Calculated properties

r2SCAN+rVV10 predicts that layered hexagonal (held flat) AlN with Mg on 16.7% of the cation sites and Zr on 16.7% of the cation sites (clamped to the wurtzite phase's (0001) plane at 0% biaxial strain, one quasi-random Al32Mg8Zr8N48 cell) (remark: not checked against measurements) has a film energy relative to the wurtzite-type film of 254.6 meV per formula unit.

GGA-PBEsol predicts that layered hexagonal AlN kept flat, O substituting on 6.25% of the anion sites, with vacancies on 2.08% of the cation sites compensating (clamped to the wurtzite phase's (0001) plane at +3% biaxial strain, Al47N45O3 cell) (remark: not checked against measurements) has a film energy relative to the wurtzite-type film of 165.1 meV per formula unit.

GGA-PBEsol gives cadmium-doped ZnO, hexagonal BN-like polymorph with planarity enforced, 8.33% cation-site doping (in-plane lattice fixed to that of wurtzite (0001) at -2% biaxial strain, one Zn44Cd4O48 special quasirandom structure) (remark: not checked against measurements) a film energy relative to the wurtzite-type film of 318.4 meV per formula unit.

r2SCAN meta-GGA gives beryllium-doped ZnO, hexagonal BN-like polymorph with planarity enforced, 25% cation-site doping (in-plane lattice fixed to that of wurtzite (0001) at -1% biaxial strain, one Zn36Be12O48 special quasirandom structure) (remark: not checked against measurements) a film energy relative to the wurtzite-type film of 249.9 meV per formula unit.

DFT-LDA predicts that AlN:Zn,Hf (8.33 and 8.33 cat%, respectively), layered hexagonal structure with the layers fixed flat (in-plane lattice fixed to that of wurtzite (0001) at 0% biaxial strain, one Al40Zn4Hf4N48 special quasirandom structure) (remark: not checked against measurements) has a film energy relative to the wurtzite-type film of 330.1 meV per formula unit.

r2SCAN meta-GGA predicts that indium-doped GaN, hexagonal BN-like polymorph with planarity enforced, 16.7% cation-site doping (in-plane lattice fixed to that of wurtzite (0001) at +2% biaxial strain, one Ga40In8N48 special quasirandom structure) (remark: not checked against measurements) has a film energy relative to the wurtzite-type film of 456.0 meV per formula unit.

r2SCAN+rVV10 gives layered hexagonal (held flat) AlN with Hf on 6.25% of the cation sites and compensating vacancies on 2.08% of the cation sites (clamped to the wurtzite phase's (0001) plane at 0% biaxial strain, one quasi-random Al44Hf3N48 cell) (remark: not checked against measurements) a film energy relative to the wurtzite-type film of 352.9 meV per formula unit.

r2SCAN+rVV10 predicts that GaN:Mg,Si (8.33 and 8.33 cat%, respectively), layered hexagonal structure with the layers fixed flat (in-plane lattice fixed to that of wurtzite (0001) at +2% biaxial strain, one Ga40Mg4Si4N48 special quasirandom structure) (remark: not checked against measurements) has a film energy relative to the wurtzite-type film of 444.6 meV per formula unit.

GGA-PBEsol predicts that GaN:Mg,Ti (8.33 and 8.33 cat%, respectively), layered hexagonal structure with the layers fixed flat (in-plane lattice fixed to that of wurtzite (0001) at 0% biaxial strain, one Ga40Mg4Ti4N48 special quasirandom structure) (remark: not checked against measurements) has a film energy relative to the wurtzite-type film of 432.0 meV per formula unit.

HSE06 on r2SCAN+rVV10 geometries gives AlN:Mg,Ti (8.33 and 8.33 cat%, respectively), layered hexagonal structure with the layers fixed flat (in-plane lattice fixed to that of wurtzite (0001) at +1% biaxial strain, one Al40Mg4Ti4N48 special quasirandom structure) (remark: not checked against measurements) a film energy relative to the wurtzite-type film of 246.7 meV per formula unit.

DFT-LDA predicts that calcium-doped ZnO, hexagonal BN-like polymorph with planarity enforced, 25% cation-site doping (in-plane lattice fixed to that of wurtzite (0001) at +1% biaxial strain, one Zn36Ca12O48 special quasirandom structure) (remark: not checked against measurements) has a film energy relative to the wurtzite-type film of 135.0 meV per formula unit.

GGA-PBEsol predicts that AlN:Mg,Si (8.33 and 8.33 cat%, respectively), layered hexagonal structure with the layers fixed flat (in-plane lattice fixed to that of wurtzite (0001) at -2% biaxial strain, one Al40Mg4Si4N48 special quasirandom structure) (remark: not checked against measurements) has a film energy relative to the wurtzite-type film of 541.2 meV per formula unit.

HSE06 on r2SCAN+rVV10 geometries gives planar-constrained hexagonal h-AlN doped with Si on 6.25% of cation sites and charge-balanced by 2.08% cation vacancies (in-plane lattice fixed to that of wurtzite (0001) at 0% biaxial strain, one Al44Si3N48 special quasirandom structure) (remark: not checked against measurements) a film energy relative to the wurtzite-type film of 404.3 meV per formula unit.

r2SCAN+rVV10 predicts that AlN:Zn,Ti (16.7 and 16.7 cat%, respectively), layered hexagonal structure with the layers fixed flat (in-plane lattice fixed to that of wurtzite (0001) at -1% biaxial strain, one Al32Zn8Ti8N48 special quasirandom structure) (remark: not checked against measurements) has a film energy relative to the wurtzite-type film of 401.0 meV per formula unit.

r2SCAN meta-GGA predicts that layered hexagonal (held flat) AlN with Mg on 16.7% of the cation sites and Hf on 16.7% of the cation sites (clamped to the wurtzite phase's (0001) plane at +1% biaxial strain, one quasi-random Al32Mg8Hf8N48 cell) (remark: not checked against measurements) has a film energy relative to the wurtzite-type film of 200.6 meV per formula unit.

r2SCAN meta-GGA gives yttrium-doped Al0.67Sc0.33N, hexagonal BN-like polymorph with planarity enforced, 16.7% cation-site doping (in-plane lattice fixed to that of wurtzite (0001) at -2% biaxial strain, one Al24Sc16Y8N48 special quasirandom structure) (remark: not checked against measurements) a film energy relative to the wurtzite-type film of 294.7 meV per formula unit.

GGA-PBEsol predicts that beryllium-doped ZnO, hexagonal BN-like polymorph with planarity enforced, 8.33% cation-site doping (in-plane lattice fixed to that of wurtzite (0001) at -3% biaxial strain, one Zn44Be4O48 special quasirandom structure) (remark: not checked against measurements) has a film energy relative to the wurtzite-type film of 324.6 meV per formula unit.

r2SCAN+rVV10 gives calcium-doped ZnO, hexagonal BN-like polymorph with planarity enforced, 8.33% cation-site doping (in-plane lattice fixed to that of wurtzite (0001) at 0% biaxial strain, one Zn44Ca4O48 special quasirandom structure) (remark: not checked against measurements) a film energy relative to the wurtzite-type film of 219.1 meV per formula unit.

HSE06 on r2SCAN+rVV10 geometries gives layered hexagonal (held flat) Al0.75Sc0.25N with Zr on 6.25% of the cation sites and compensating vacancies on 2.08% of the cation sites (clamped to the wurtzite phase's (0001) plane at +3% biaxial strain, one quasi-random Al32Sc12Zr3N48 cell) (remark: not checked against measurements) a film energy relative to the wurtzite-type film of 60.3 meV per formula unit.

r2SCAN+rVV10 predicts that GaN:Zn,Si (16.7 and 16.7 cat%, respectively), layered hexagonal structure with the layers fixed flat (in-plane lattice fixed to that of wurtzite (0001) at +2% biaxial strain, one Ga32Zn8Si8N48 special quasirandom structure) (remark: not checked against measurements) has a film energy relative to the wurtzite-type film of 479.5 meV per formula unit.